compound, space group, theory, single-crystal elastic constant C11 [GPa], single-crystal elastic constant C12 [GPa], single-crystal elastic constant C13 [GPa], single-crystal elastic constant C33 [GPa], single-crystal elastic constant C44 [GPa], single-crystal elastic constant C66 [GPa]
Mg5IrPd4, P4/mmm, r²SCAN, 139, 115, 83.9, 181, 65.1, 75.9
Sc2NiCuC, P4/mmm, r²SCAN, 254, 39.1, 69.5, 319, 44.6, 45.2